Calculated properties

a rutile-type TiO<sub>2</sub>(110) slab with 2.6 HF per nm² adsorbed on its originally bare surface (1.15 nm² surface cell) was studied in r2SCAN+rVV10 (remark: a rebuilt layer, which a real surface needn't reach; sensitive to the slab's thickness), where its VBM of the upper half of the slab vs. vacuum equals -7.78 eV and its conduction band minimum of the slab's upper half relative to vacuum equals -5.22 eV.

a rearranged configuration of a-Al<sub>2</sub>O<sub>3</sub> with surface OH after HCl adsorption at 5.4 molecules/nm² (1.11 nm² surface cell) was studied in HSE06//r2SCAN+rVV10 (remark: a rebuilt layer, which a real surface needn't reach; one patch of a glass that a learned potential made), where its VBM of the upper half of the slab vs. vacuum equals -8.54 eV and its conduction band minimum of the slab's upper half relative to vacuum equals -2.34 eV.

Within r2SCAN+rVV10, initially bare AlN(10-10), after adsorbing 2.2 F per nm² (0.93 nm² cell) is found to have a VBM of the upper half of the slab vs. vacuum of -6.98 eV and a conduction band minimum of the slab's upper half relative to vacuum of -5.77 eV.

Within r2SCAN+rVV10, a rearranged form of fluorinated monoclinic ZrO2(-111), with F, after adsorbing 4.5 HF per nm² (1.33 nm² cell) (remark: a rebuilt layer, which a real surface needn't reach) is found to have a VBM of the upper half of the slab vs. vacuum of -9.11 eV and a conduction band minimum of the slab's upper half relative to vacuum of -4.71 eV.

Within HSE06//r2SCAN+rVV10, a rearranged configuration of a-SiO<sub>2</sub> with surface OH after HCl adsorption at 1.4 molecules/nm² (1.45 nm² surface cell) (remark: a rebuilt layer, which a real surface needn't reach; one patch of a glass that a learned potential made) is found to have a VBM of the upper half of the slab vs. vacuum of -9.38 eV and a conduction band minimum of the slab's upper half relative to vacuum of -2.01 eV.

a rearranged OH-bearing amorphous InGaZnO<sub>4</sub> slab with 3.4 F atoms per nm² in place of OH (1.16 nm² surface cell) was studied in HSE06//r2SCAN+rVV10 (remark: one patch of a glass that a learned potential made), where its VBM of the upper half of the slab vs. vacuum equals -8.37 eV and its conduction band minimum of the slab's upper half relative to vacuum equals -4.87 eV.

bromine-modified amorphous HfO<sub>2</sub> (bare starting surface, 2.5 substitutions/nm², each replacing one O with 2 Br) (1.20 nm² surface cell) was studied in HSE06//r2SCAN+rVV10 (remark: a rebuilt layer, which a real surface needn't reach; one patch of a glass that a learned potential made), where its VBM of the upper half of the slab vs. vacuum equals -7.42 eV and its conduction band minimum of the slab's upper half relative to vacuum equals -2.96 eV.

Within r2SCAN+rVV10, partially F-substituted Si(100)-(2×1) with one OH and one H per dimer and all OH on the same side of the row, 1.7 OH nm⁻² exchanged for F (1.18 nm² surface cell) (remark: this method missed its lab check on level shifts) is found to have a VBM of the upper half of the slab vs. vacuum of -5.38 eV and a conduction band minimum of the slab's upper half relative to vacuum of -4.04 eV.